## Si0.5Ge0.5/Si0.75Ge0.25 on Si0.5Ge0.5(001)
HSE06 + spin-orbit coupling results
conduction-band offset (Si$_{0.75}$Ge$_{0.25}$ minus Si$_{0.5}$Ge$_{0.5}$): -0.240 eV
valence-band offset (Si$_{0.5}$Ge$_{0.5}$ minus Si$_{0.75}$Ge$_{0.25}$): 0.141 eV
calculated E$_{g}$(Si$_{0.5}$Ge$_{0.5}$): 0.968 eV
calculated E$_{g}$(Si$_{0.75}$Ge$_{0.25}$): 0.869 eV

## Cu (001)/Ta$_{2}$O$_{5}$ (100) stack
r²SCAN+rVV10 results
remark: this method failed a lab check: a work of adhesion's change between two substrates
ideal work of separation: 0.990 J/m2
effective work of adhesion min(W$_{sep}$, 2γ_metal): 0.989 J/m2
equilibrium contact angle: 121 degrees

## Fd-3m LaRu2(110) on P31c Si3N4(10-10)
r²SCAN+rVV10 results
remark: this method failed a lab check: work of separation
ideal work of separation: 3.90 J/m2

## Ge/Si0.96875Sn0.03125 on Ge(001)
HSE06 + spin-orbit coupling results
conduction-band offset (Si$_{0.96875}$Sn$_{0.03125}$ minus Ge): -0.696 eV
valence-band offset (Ge minus Si$_{0.96875}$Sn$_{0.03125}$): 0.481 eV
calculated E$_{g}$(Ge): 0.716 eV
calculated E$_{g}$(Si$_{0.96875}$Sn$_{0.03125}$): 0.500 eV

## Cc Cu2GeSe3(010) on Pm-3m SrTiO3(110)
r²SCAN+rVV10 with HSE06 band edges results
valence-band offset (Cu$_{2}$GeSe$_{3}$ minus SrTiO$_{3}$): 2.87 eV
conduction-band offset (Cu$_{2}$GeSe$_{3}$ minus SrTiO$_{3}$): 0.0188 eV

## WSe2 on MoSe2
r²SCAN+rVV10 with HSE06 band edges results
remark: this method failed a lab check: barrier for holes
valence-band offset (MoSe$_{2}$ minus WSe$_{2}$): -0.351 eV

## B2 HoRh (111)/hexagonal Zn (0001)
r²SCAN+rVV10 results
ideal work of separation: 2.91 J/m2
minimum interfacial distance: 2.47 Å
work function of HoRh minus that of Zn: -0.267 eV

## a-Ta$_{0.6}$Al$_{0.4}$O$_{2.1}$/GaN interface
dielectric-dependent PBE0 results
remark: a learned potential made the glass
calculated energy gap of the insulator: 6.37 eV